Relaxed structures from a DFT study of a free-standing (0001) film of 7 cation layers cut from wurtzite (P63mc) GaN; 2×2 cell, with 3 × (OH⁻ added on the positive face and H⁺ added on the negative face), doped with 1 Al for Ga per 35 Å² cell

They can include metastable forms, forms that only their symmetry keeps from distorting, and reference structures, such as a clean host or a free molecule. Many lattices were held, and may come from another functional. Learned potentials proposed many of the starting structures, and made any amorphous part.

A film (1 Al, 27 Ga, 6 H, 28 N and 3 O atoms), relaxed in r2SCAN+rVV10:
65
Lattice="6.3693 0 0 3.1847 5.516 0 0 0 33.4" pbc="T T F"
H 3.199 1.835 7.008
H 6.351 1.834 7.007
H 7.96 4.621 7.008
N 3.181 1.845 8.028
N 6.369 1.845 8.027
N 4.775 4.601 7.964
N 7.96 4.599 8.028
Ga 1.59 0.847 8.61
Ga 3.249 3.721 8.61
Ga 6.301 3.72 8.61
Ga 4.775 0.924 8.657
N 1.59 0.932 10.568
N 4.775 0.925 10.575
N 3.176 3.68 10.569
N 6.373 3.679 10.568
Ga 3.173 1.849 11.224
Ga 6.376 1.85 11.226
Ga 4.776 4.602 11.207
Ga 7.959 4.592 11.225
N 3.182 1.844 13.167
N 6.367 1.845 13.17
N 4.776 4.603 13.161
N 7.958 4.603 13.169
Ga 1.59 0.923 13.814
Ga 4.774 0.926 13.814
Ga 3.184 3.684 13.809
Ga 6.365 3.684 13.818
N 1.591 0.924 15.761
N 4.773 0.926 15.758
N 3.182 3.683 15.752
N 6.366 3.683 15.768
Ga 3.183 1.849 16.405
Ga 6.366 1.839 16.409
Ga 4.767 4.601 16.41
Ga 7.966 4.605 16.405
N 3.182 1.855 18.349
N 7.971 4.609 18.349
N 6.365 1.833 18.356
N 4.76 4.598 18.359
Ga 1.605 0.927 18.997
Ga 4.757 0.927 19.014
Ga 3.171 3.676 19.038
Ga 6.374 3.686 18.955
N 1.622 0.922 20.939
N 6.385 3.689 20.874
N 4.744 0.935 20.962
N 3.163 3.677 21.022
Ga 6.373 1.853 21.492
Ga 4.804 4.585 21.501
Ga 7.922 4.618 21.622
Ga 3.177 1.842 21.739
N 6.429 1.899 23.358
O 4.996 4.575 23.378
O 7.717 4.655 23.494
N 3.132 1.776 23.75
Ga 1.455 0.809 24.086
Ga 4.953 1.097 24.345
Al 6.347 3.549 24.265
Ga 3.223 3.535 24.817
N 3.265 5.514 25.3
O 4.953 2.906 25.379
N 7.759 3.325 25.728
H 0.177 0.078 26.312
H 7.543 2.505 26.294
H 7.702 4.096 26.393

A film (1 Al, 27 Ga, 6 H, 28 N and 3 O atoms), relaxed in r2SCAN+rVV10:
65
Lattice="6.3693 0 0 3.1847 5.516 0 0 0 33.4" pbc="T T F"
H 3.184 1.839 6.998
H 6.337 1.838 6.997
H 7.946 4.624 6.998
N 3.167 1.849 8.018
N 6.356 1.849 8.018
N 4.761 4.605 7.955
N 7.946 4.603 8.018
Ga 1.576 0.851 8.6
Ga 4.761 0.928 8.646
Ga 3.236 3.725 8.601
Ga 6.287 3.724 8.6
N 1.576 0.935 10.559
N 4.761 0.928 10.565
N 3.162 3.683 10.56
N 6.359 3.682 10.558
Ga 3.159 1.852 11.215
Ga 6.362 1.853 11.216
Ga 4.762 4.605 11.198
Ga 7.945 4.595 11.215
N 3.168 1.846 13.158
N 6.352 1.848 13.16
N 4.76 4.605 13.151
N 7.943 4.606 13.159
Ga 1.575 0.925 13.804
Ga 4.76 0.928 13.805
Ga 3.169 3.687 13.8
Ga 6.349 3.687 13.809
N 3.164 3.686 15.743
N 1.574 0.926 15.751
N 4.758 0.929 15.75
N 6.349 3.686 15.758
Ga 3.166 1.85 16.393
Ga 6.351 1.843 16.402
Ga 4.749 4.603 16.401
Ga 7.947 4.608 16.396
N 3.164 1.854 18.335
N 4.737 4.6 18.349
N 7.947 4.613 18.341
N 6.351 1.841 18.351
Ga 1.589 0.927 18.992
Ga 4.743 0.934 19
Ga 3.147 3.674 19.019
Ga 6.35 3.695 18.955
N 1.608 0.919 20.935
N 4.737 0.947 20.944
N 6.35 3.707 20.883
N 3.127 3.667 20.993
Ga 6.364 1.865 21.482
Ga 4.75 4.582 21.504
Ga 7.905 4.631 21.59
Ga 3.168 1.838 21.735
N 6.447 1.88 23.344
O 4.773 4.528 23.397
O 7.766 4.719 23.473
N 3.165 1.804 23.736
Ga 1.493 0.827 24.1
Ga 4.976 1.091 24.346
Ga 6.482 3.508 24.35
Al 3.417 3.622 24.718
N 0.132 0.03 25.325
O 4.955 2.921 25.414
N 8.033 3.315 25.711
H 1.519 2.46 26.248
H 0.195 0.149 26.335
H 7.925 4.056 26.403

A film (1 Al, 27 Ga, 6 H, 28 N and 3 O atoms), relaxed in r2SCAN+rVV10:
65
Lattice="6.3693 0 0 3.1847 5.516 0 0 0 33.4" pbc="T T F"
H 3.198 1.845 7.006
H 6.35 1.844 7.006
H 7.959 4.631 7.006
N 3.18 1.855 8.027
N 6.369 1.855 8.026
N 4.775 4.612 7.963
N 7.959 4.609 8.026
Ga 1.59 0.858 8.608
Ga 3.249 3.731 8.609
Ga 6.3 3.73 8.608
Ga 4.775 0.934 8.655
N 1.589 0.942 10.567
N 4.775 0.935 10.574
N 3.176 3.689 10.567
N 6.373 3.689 10.566
Ga 3.173 1.859 11.223
Ga 6.376 1.859 11.224
Ga 4.775 4.612 11.206
Ga 7.958 4.602 11.224
N 3.18 1.853 13.166
N 6.365 1.854 13.169
N 4.774 4.612 13.159
N 7.956 4.613 13.167
Ga 1.588 0.931 13.813
Ga 4.772 0.936 13.814
Ga 3.182 3.694 13.807
Ga 6.363 3.694 13.816
N 1.587 0.931 15.761
N 4.77 0.937 15.759
N 3.178 3.694 15.751
N 6.363 3.692 15.766
Ga 6.364 1.849 16.409
Ga 3.177 1.859 16.402
Ga 4.765 4.608 16.411
Ga 7.961 4.614 16.403
N 3.173 1.866 18.345
N 7.965 4.62 18.348
N 6.363 1.845 18.356
N 4.757 4.601 18.361
Ga 1.6 0.931 18.995
Ga 4.751 0.942 19.004
Ga 3.162 3.685 19.037
Ga 6.374 3.697 18.965
N 1.615 0.915 20.935
N 4.733 0.96 20.942
N 6.39 3.701 20.894
N 3.147 3.686 21.02
Ga 6.37 1.855 21.483
Ga 4.792 4.579 21.505
Ga 7.925 4.657 21.62
Ga 3.16 1.847 21.741
N 6.395 1.823 23.346
O 4.926 4.521 23.395
O 7.741 4.825 23.503
N 3.127 1.759 23.728
Ga 1.459 0.781 24.091
Al 4.953 1.054 24.32
Ga 6.39 3.494 24.287
Ga 3.285 3.495 24.811
N 3.283 5.476 25.31
O 4.914 2.659 25.402
N 7.8 3.317 25.75
H 0.22 0.041 26.32
H 7.55 2.502 26.311
H 7.744 4.103 26.394

A film (1 Al, 27 Ga, 6 H, 28 N and 3 O atoms), relaxed in r2SCAN+rVV10:
65
Lattice="6.3693 0 0 3.1847 5.516 0 0 0 33.4" pbc="T T F"
H 3.178 1.823 6.998
H 6.331 1.825 6.997
H 7.937 4.606 6.998
N 3.16 1.833 8.018
N 6.35 1.833 8.018
N 4.756 4.589 7.955
N 7.939 4.587 8.018
Ga 1.57 0.835 8.599
Ga 4.755 0.912 8.645
Ga 3.229 3.709 8.6
Ga 6.281 3.708 8.603
N 1.568 0.919 10.557
N 4.754 0.912 10.563
N 3.155 3.667 10.558
N 6.352 3.666 10.562
Ga 3.151 1.836 11.21
Ga 6.355 1.835 11.217
Ga 4.752 4.59 11.199
Ga 7.938 4.58 11.216
N 3.159 1.83 13.15
N 6.344 1.828 13.162
N 4.75 4.59 13.153
N 7.937 4.591 13.161
Ga 1.57 0.91 13.807
Ga 4.748 0.914 13.807
Ga 3.161 3.667 13.801
Ga 6.341 3.67 13.801
N 3.158 3.628 15.749
N 6.343 3.67 15.745
N 1.602 0.93 15.758
N 4.714 0.933 15.755
Al 3.158 1.835 16.371
Ga 6.342 1.825 16.383
Ga 4.742 4.588 16.384
Ga 7.943 4.592 16.377
N 3.157 1.84 18.259
N 6.342 1.821 18.326
N 4.737 4.583 18.329
N 7.947 4.596 18.319
Ga 6.351 3.674 18.925
Ga 1.588 0.916 18.953
Ga 4.726 0.92 18.966
Ga 3.147 3.652 18.99
N 6.361 3.678 20.848
N 1.598 0.906 20.895
N 4.714 0.928 20.911
N 3.136 3.654 20.969
Ga 6.347 1.837 21.446
Ga 4.77 4.567 21.46
Ga 7.907 4.612 21.566
Ga 3.147 1.825 21.705
N 6.395 1.837 23.313
O 4.9 4.542 23.343
O 7.759 4.686 23.444
N 3.098 1.755 23.707
Ga 1.436 0.778 24.063
Ga 4.921 1.051 24.314
Ga 6.364 3.503 24.268
Ga 3.233 3.523 24.776
N 3.265 5.494 25.293
O 4.893 2.807 25.406
N 7.795 3.307 25.739
H 0.174 0.059 26.305
H 7.57 2.475 26.282
H 7.719 4.074 26.403

A film (1 Al, 27 Ga, 6 H, 28 N and 3 O atoms), relaxed in r2SCAN+rVV10:
65
Lattice="6.3693 0 0 3.1847 5.516 0 0 0 33.4" pbc="T T F"
H 3.191 1.842 6.986
H 6.342 1.866 7.013
H 7.931 4.617 7.013
N 3.172 1.853 8.006
N 6.361 1.892 8.034
N 4.81 4.584 8.011
N 7.917 4.587 8.034
Ga 1.583 0.851 8.595
Ga 4.767 0.932 8.641
Ga 3.244 3.729 8.596
Al 6.303 3.722 8.611
N 6.373 3.681 10.504
N 1.584 0.938 10.552
N 4.769 0.93 10.558
N 3.169 3.683 10.553
Ga 3.167 1.854 11.205
Ga 6.371 1.859 11.201
Ga 4.777 4.603 11.173
Ga 7.95 4.594 11.2
N 3.177 1.847 13.146
N 6.362 1.851 13.144
N 4.774 4.604 13.129
N 7.951 4.606 13.142
Ga 1.585 0.924 13.785
Ga 4.77 0.929 13.787
Ga 3.18 3.689 13.78
Ga 6.359 3.688 13.795
N 1.585 0.926 15.732
N 4.769 0.93 15.731
N 3.177 3.688 15.723
N 6.361 3.687 15.742
Ga 6.361 1.843 16.382
Ga 3.177 1.853 16.372
Ga 4.762 4.604 16.383
Ga 7.961 4.609 16.377
N 6.36 1.839 18.329
N 3.175 1.858 18.316
N 4.755 4.601 18.331
N 7.965 4.614 18.322
Ga 6.37 3.691 18.932
Ga 1.599 0.93 18.968
Ga 4.751 0.934 18.982
Ga 3.165 3.678 19.005
N 1.615 0.923 20.909
N 4.737 0.945 20.927
N 6.382 3.697 20.857
N 3.157 3.675 20.983
Ga 6.367 1.857 21.462
Ga 4.792 4.586 21.474
Ga 7.928 4.631 21.58
Ga 3.167 1.843 21.714
N 6.417 1.859 23.328
O 4.921 4.562 23.357
O 7.779 4.707 23.458
N 3.119 1.776 23.717
Ga 1.457 0.799 24.077
Ga 4.941 1.073 24.327
Ga 6.385 3.524 24.283
Ga 3.254 3.544 24.788
N 3.287 5.515 25.306
O 4.913 2.827 25.42
N 7.816 3.329 25.752
H 0.195 0.08 26.318
H 7.591 2.499 26.299
H 7.742 4.099 26.414

A film (1 Al, 27 Ga, 6 H, 28 N and 3 O atoms), relaxed in r2SCAN+rVV10:
65
Lattice="6.3693 0 0 3.1847 5.516 0 0 0 33.4" pbc="T T F"
H 6.361 1.893 6.996
H 4.798 4.601 6.997
H 7.925 4.602 6.997
N 3.177 1.859 7.93
N 6.362 1.901 8.018
N 4.805 4.597 8.018
N 7.918 4.597 8.018
Ga 1.65 0.978 8.58
Ga 4.704 0.978 8.581
Ga 3.177 3.622 8.58
Al 6.361 3.698 8.628
N 1.579 0.936 10.536
N 4.776 0.936 10.537
N 3.177 3.704 10.537
N 6.362 3.697 10.49
Ga 3.177 1.858 11.171
Ga 6.362 1.855 11.182
Ga 4.767 4.618 11.181
Ga 7.956 4.618 11.181
N 3.176 1.856 13.121
N 6.362 1.861 13.126
N 4.773 4.613 13.125
N 7.95 4.613 13.125
Ga 1.586 0.937 13.77
Ga 4.768 0.939 13.768
Ga 3.177 3.694 13.765
Ga 6.361 3.696 13.782
N 1.585 0.935 15.718
N 4.768 0.938 15.714
N 3.176 3.696 15.709
N 6.362 3.695 15.729
Ga 3.177 1.86 16.36
Ga 6.361 1.851 16.368
Ga 4.762 4.613 16.368
Ga 7.961 4.617 16.363
N 6.361 1.846 18.315
N 3.176 1.865 18.303
N 4.756 4.608 18.317
N 7.966 4.621 18.308
Ga 6.371 3.698 18.919
Ga 1.6 0.936 18.955
Ga 4.752 0.941 18.968
Ga 3.166 3.685 18.992
N 6.383 3.703 20.844
N 1.616 0.929 20.896
N 4.738 0.952 20.913
N 3.158 3.682 20.971
Ga 6.369 1.864 21.449
Ga 4.793 4.592 21.462
Ga 7.929 4.637 21.568
Ga 3.169 1.85 21.701
N 6.418 1.865 23.315
O 4.923 4.568 23.345
O 7.78 4.712 23.446
N 3.121 1.782 23.705
Ga 1.459 0.805 24.063
Ga 4.943 1.078 24.314
Ga 6.387 3.53 24.272
Ga 3.257 3.549 24.776
N 0.104 0.005 25.293
O 4.916 2.833 25.408
N 7.819 3.334 25.741
H 0.197 0.086 26.305
H 7.594 2.503 26.286
H 7.744 4.103 26.404
